When the Al_Si defect near the polar-face SiO₂/4H-SiC interface (4H-SiC(0001̄)/SiO₂, C face, interface 2, 1.4 Å inside the SiC, site coordination 4 C) is calculated with HISS (remark: one site in one model; shallow levels aren't counted), the equilibrium charge state for EF = E_VBM of 4H-SiC is 0.00 e and the equilibrium defect charge with EF aligned to the bottom of the conduction band of 4H-SiC is -1 e.